DFT results

tetragonal Ag₅Cu(110) surface (P4/mmm, No. 123), 6.0 Å slab / HSE06 / computed band gap 0.0 eV
monoclinic MgAu₂Zn₅ (C2/m, No. 12) / r2SCAN / density of states within about 0.4 eV of the Fermi level 0.260 states/eV per atom
LaY2RhPd2Sn3 (Amm2), (010) surface, 6.5 Å film / AM05 (remark: doubtful: it includes the strain energy of another functional's geometry) / surface energy 1.4 J/m²
HZn2BO4 (P21), Fe substituting for Zn (site 2 of 2), 1 in 8 / r2SCAN / substitution energy 1.0 eV
RbLiBr2 (P4/nmm), Se substituting for Br (6-fold site), 1 in 16 / r2SCAN / net spin moment of the cell 1 μB / largest spin moment on one atom 0.577 μB
tetragonal CuCd₂InS₄(100) surface (I-42m, No. 121), 14.1 Å slab / r2SCAN / ionization potential 5.1 eV
monoclinic SnGe₁₀Si (Cm, No. 8), neutral germanium vacancy (site 5 of 10), 36-site supercell, all Δμ = 0 relative to the elemental phases / LAK (remark: doubtful: it includes the strain energy of another functional's geometry) / defect formation energy 1.2 eV
hexagonal Ta₂PdAl₃ (P6₃/mmc, No. 194) / rMS-RPBEl / density of states within about 0.4 eV of the Fermi level 0.384 states/eV per atom
orthorhombic MoSeTe (Pnnm, No. 58), isolated sheet, 3-layer slab / PBEsol / electron affinity 4.0 eV
ZrS2Br2, neutral S-on-Br antisite in a sheet, 30-atom cell / r²SCAN+D3(BJ)-ATM (remark: doubtful) / electron affinity 5.8 eV
trigonal InAl₃As₃Sb(11-20) surface (P3m1, No. 156), 8.3 Å slab / GAM / electron affinity 3.5 eV
Al2V2O7 (C2/c), (001) surface, 4.8 Å film / PBEsol+DMFT / largest lasting moment of a d shell in the paramagnet 0.995 μB / largest instantaneous moment of a d shell 1.569 μB
Ga3AlPAs3 (Pmm2), Cd substituting for Ga (next to 3 As and 1 P), 1 in 12 / r²SCAN+D3(BJ) (remark: doubtful) / substitution energy 1.3 eV
rhombohedral Y₂Ga₂Se(11-20) surface (R-3m, No. 166), 4.1 Å slab / r2SCAN / computed band gap 0.0 eV
hexagonal ScPt₃Al₂ (P6₃/mmc, No. 194) / AM05 / density of states within about 0.4 eV of the Fermi level 0.301 states/eV per atom
tetragonal SrMg₂Ag₄(100) surface (I4/mmm, No. 139), 14.3 Å slab / PBEsol / surface energy 1.0 J/m²